Simulation summary

1. tetragonal Zn$_{6}$NbZr in P4/mmm: GAM N(E) within ~0.2 eV of E$_{F}$ 0.542 states/eV per atom
2. cubic Mo$_{2}$WNb in F-43m: HSE06 N(E) within ~0.2 eV of E$_{F}$ 0.364 states/eV per atom, average Fermi velocity 9.282 10⁵ m/s, G$_{VRH}$ 117.9 GPa, polycrystalline Young's modulus (Hill) 309.1 GPa, C$_{11}$ 493.0 GPa, C$_{12}$ 161.0 GPa
3. trigonal Nb$_{3}$Ta$_{2}$TiN$_{6}$ in P3m1: PET-OMat-S (machine-learned potential) min. optical phonon freq. at Γ (imag. as negative) 70.33 cm⁻¹
4. hexagonal CuBiO$_{2}$ in P6$_{3}$/mmc: HSE06 theoretical minimum vertical band gap 2.699 eV
5. monoclinic LiTa$_{2}$ in P2$_{1}$/m, 10 GPa: HSE06 N(E) within ~0.2 eV of E$_{F}$ 0.660 states/eV per atom
6. TiO2(B) in C2/m, +1% uniaxial strain along [010], other dimensions held: r²SCAN total (electronic + ionic) dielectric constant 32.6 [experiment: unstrained TiO2 (rutile, P42/mnm): static permittivity 85 (microwave substrate)]
7. In4TeSeS2 in R3m: HSE06+D3(BJ) (remark: without LO-TO splitting) highest optical phonon frequency at Γ 273 cm⁻¹
8. YNb2Ge2 in I4/mmm: PBEsol (remark: without LO-TO splitting) highest optical phonon frequency at Γ 282 cm⁻¹